DFT results

Tl3VSe4 (space group I-43m), P substituting for Se, 1 in 16 / PBEsol / energy of substitution 2.20 eV
orthorhombic ordered Sc₀.₇₅In₀.₂₅N (space group Cmmm, no. 65), Mg_In, 1 in every 4 substituted / LDA (remark: doubtful: it includes the strain energy of another functional's geometry) / energy of substitution -1.06 eV